{"compound": "TiTa2Se4", "space_group": "C2/m", "method": "PET-OMat-S (machine-learned potential)", "bulk modulus B0 [GPa]": 90}
{"compound": "ordered Ta0.5Nb0.5W0.5Mo0.5", "space_group": "F-43m", "system": "under uniaxial strain of +2.25% in the [001] direction", "method": "r2SCAN", "mean atomic volume [A^3/atom]": 17}
{"compound": "ordered LiHf0.5Zr1.5N3", "space_group": "Cm", "system": "2 GPa", "method": "HSE06", "longest center-to-vertex distance in the N coordination polyhedron [Å]": 2.401, "relative volume change [%]": -1.446}
{"compound": "ScAl6BSb8", "space_group": "P3m1", "method": "HISS+SOC", "remark": "doubtful: so small a gap may close between the k-points", "calculated bandgap [eV]": 0.0}
{"compound": "WCo6Al5", "space_group": "Cmmm", "system": "ferromagnetic order", "method": "r2SCAN", "calculated bandgap [eV]": 0.0}
{"compound": "ordered ZnSiP0.5SbAs0.5", "space_group": "P1", "system": "P1 ordering, 67% unlike pairs", "method": "rMS-RPBEl", "calculated bandgap [eV]": 1.1}
{"compound": "Pd3C", "space_group": "P6_322", "method": "r2SCAN", "enthalpy of formation [eV per atom]": 0.1}
{"compound": "WFeB2", "space_group": "Pnma", "method": "mBEEF", "calculated bandgap [eV]": 0.0}
{"compound": "TaMo8", "space_group": "I4/mmm", "system": "3 GPa", "method": "r2SCAN", "a-axis length [Å]": 9.471, "c [Å]": 3.159, "density [g/cm^3]": 11.12, "average nearest-neighbor distance ⟨dNN⟩ [Å]": 2.711, "shortest center-to-vertex distance in the Mo coordination polyhedron [Å]": 2.685, "longest center-to-vertex distance in the Mo coordination polyhedron [Å]": 2.760}
{"compound": "Sn2TiSe5Te", "space_group": "P3m1", "method": "PET-OMat-S (machine-learned potential)", "remark": "doubtful: it includes the strain energy of another functional's geometry", "enthalpy of formation [eV per atom]": -0.5}
{"compound": "UPdAs2", "space_group": "P4/nmm", "method": "HSE06", "remark": "doubtful: it includes the strain energy of another functional's geometry", "enthalpy of formation [eV per atom]": -1.0}
{"compound": "YNi2Ge2", "space_group": "P4/nmm", "method": "r2SCAN+rVV10", "mean atomic volume [A^3/atom]": 16}
{"compound": "Ga6SeTe8", "space_group": "P3m1", "method": "r2SCAN+rVV10", "calculated bandgap [eV]": 0.0}
{"compound": "Mn3FePt4", "space_group": "P4/mmm", "method": "optB88-vdW", "remark": "not the ground state", "net spin moment [μB/atom]": 2.0}
{"compound": "ordered In0.6Al0.3Ga0.1P", "space_group": "Pm", "system": "biaxially strained by -4.5% in the (100) plane", "method": "PBEsol", "harmonic average of the effective mass of holes over crystal directions [m₀]": 0.227, "E(ε) − E(0) [meV atom⁻¹]": 46.78, "mean in-plane stress σ∥ (positive = tensile) [GPa]": -7.317}
{"compound": "Nb8Ni3Ru", "space_group": "C2/m", "method": "r2SCAN", "electronic density of states near the Fermi level (within about 0.4 eV) [states/eV per atom]": 0.950, "arithmetic mean of the Voigt and Reuss shear moduli [GPa]": 44.89, "VRH-averaged elastic modulus E [GPa]": 125.1, "VRH Poisson's ratio": 0.394, "speed of sound (longitudinal, polycrystalline) [km/s]": 5.340, "aggregate shear-wave velocity VS [km/s]": 2.238}
{"compound": "InAl5NAs5", "space_group": "Pmm2", "method": "r2SCAN", "mean atomic volume [A^3/atom]": 21}
{"compound": "Mg2ZnAs2", "space_group": "Ibam", "system": "under uniaxial strain of -1.5% in the [001] direction", "method": "TM", "E(ε) − E(0) [meV atom⁻¹]": 0.991, "longitudinal stress in uniaxial tension (+) or compression (−) [GPa]": -1.079}
{"compound": "C14H8O2", "space_group": "P21/c", "method": "HSE06+D3", "CBM effective mass [m₀]": 3.05}
{"compound": "ordered Ba0.5Sr0.5Tl2O2", "space_group": "P2/m", "method": "N12", "calculated direct band gap [eV]": 1.600}
{"compound": "ZrPdSi", "space_group": "P6_3mc", "method": "LDA", "remark": "doubtful: it includes the strain energy of another functional's geometry", "relative energy E_rel (reference: Pnma structure) [meV atom⁻¹]": 145.5}
{"compound": "CrSn12", "space_group": "Im-3", "method": "HSE12s", "calculated bandgap [eV]": 0.0}
{"compound": "Mg2CdSn3O6", "space_group": "Cm", "method": "HSE06", "mean atomic volume [A^3/atom]": 17}
{"compound": "C8H4N2Se2", "space_group": "P2_1/c", "system": "same cell size and shape as C8H4N2S2", "method": "GW (G0W0@r2SCAN)", "calculated direct band gap [eV]": 4.710}